wurtzite-stannite Cu₂HgS₄Si, substitutional ruthenium on the silicon site, 1-in-4 replacement / hybrid DFT (HSE06) / theoretical widest gap near the Fermi level 1.354 eV / theoretical gap between filled and empty levels 1.354 eV
monoclinic As₃MoNb in No. 12, substitutional germanium on the arsenic site (next to 3 Mo and 1 Nb), 1-in-18 replacement / rev-vdW-DF2 / density of states within about 0.4 eV of the Fermi level 0.480 states/eV per atom
Cu2OCl2 in Fddd, P substituting for O, 1 in 6 / DFT (r2SCAN) / substitution energy 1.64 eV
CsLiCuAgBr4 in C2 / BLYP / volume 34.8 Å³ per atom
Ti2Ge in P4/nmm, (100) surface, 11.0 Å film / HSEsol (remark: doubtful: it includes the strain energy of another functional's geometry) / surface energy 2.40 J/m²
monoclinic La₂SiO₅ (lanthanum oxyorthosilicate) in No. 14, substitutional titanium on the lanthanum site (8-fold site), 1-in-8 replacement / r2SCAN+D3(BJ)-ATM / net spin moment of the cell 1 μB / largest spin moment on one atom 0.734 μB
cubic CuPd₃(311) surface in No. 221, t_film = 11.5 Å / hybrid DFT (HSE06) (remark: doubtful) / density of states within about 0.2 eV of the Fermi level 0.673 states/eV per atom
cubic AgGaInLa(110) surface in No. 216, t_film = 5.0 Å / MACE-MPA-0 (machine-learned potential) / surface energy 0.66 J/m²
rhombohedral Al₁₂Co₃NiTa₈ in No. 166 / DFT-PBEsol / volume 14.4 Å³ per atom
Ti3MoCo2Si3 in Amm2 / r2SCAN+rVV10 / formation energy -0.72 eV per atom
orthorhombic Cu₂NiO₄ in No. 70, substitutional palladium on the nickel site, 1-in-4 replacement / DFT (r2SCAN) / substitution energy 2.32 eV
trigonal Al₂Ga₄P₃Sb₃ in No. 156, substitutional zinc on the gallium site (site 4 of 4), 1-in-12 replacement / DFT (r2SCAN) (remark: doubtful) / net spin moment of the cell 0.108 μB / largest spin moment on one atom 0.016 μB